Calculated properties

Crystal	Case	Method	Remark	Voronoi spin population of the atom [electrons]	s contribution to the site's PAW-sphere spin magnetisation [electrons]	p-orbital spin population in the atom's PAW sphere [electrons]	d-orbital spin population in the atom's PAW sphere [electrons]
Si	substitutional silver impurity paired with hydrogen in an interstitial position, charge -1, spin 1/2, about Cs symmetry, nucleus: Si with 4 Si at 2.36 to 2.37 Å, 3.84 Å from the atom with the most spin, mean of 2 alike	HSE06 hybrid DFT	not fully relaxed	0.034	0.003	0.012	0.001